{"compound": "gaseous TaF(OH)", "system": "name: fluoro(hydroxo)tantalum", "method": "G0W0@ωB97X-D3(BJ)//ωB97X-D3(BJ)", "remark": "not checked against measurements; a ground state's spin is unsure", "electron binding energy of occupied level 1, numbered downward from the highest with degenerate levels taken together [eV]": 7.4, "electron binding energy of occupied level 2, numbered downward from the highest with degenerate levels taken together [eV]": 8.4, "electron binding energy of occupied level 3, numbered downward from the highest with degenerate levels taken together [eV]": 12.7, "electron binding energy of occupied level 4, numbered downward from the highest with degenerate levels taken together [eV]": 14.6, "electron binding energy of occupied level 5, numbered downward from the highest with degenerate levels taken together [eV]": 14.8, "electron binding energy of occupied level 6, numbered downward from the highest with degenerate levels taken together [eV]": 18.1}
{"compound": "gaseous GeCl2(OMe2)", "system": "name: dichloro(dimethyl ether)germanium", "method": "G0W0@ωB97X-D3(BJ)//ωB97X-D3(BJ)", "electron binding energy of occupied level 1, numbered downward from the highest with degenerate levels taken together [eV]": 9.5, "electron binding energy of occupied level 2, numbered downward from the highest with degenerate levels taken together [eV]": 10.7, "electron binding energy of occupied level 3, numbered downward from the highest with degenerate levels taken together [eV]": 11.1, "electron binding energy of occupied level 4, numbered downward from the highest with degenerate levels taken together [eV]": 11.4, "electron binding energy of occupied level 5, numbered downward from the highest with degenerate levels taken together [eV]": 11.9, "electron binding energy of occupied level 6, numbered downward from the highest with degenerate levels taken together [eV]": 12.0}